Computed values

r2SCAN meta-GGA gives the (301) surface of CaRu4As12 (Im-3) a specific surface energy of 1.12 J/m2.

r2SCAN meta-GGA gives the (310) surface of LaNi2Al3 (Cmcm) (no spin) a specific surface energy of 1.62 J/m2.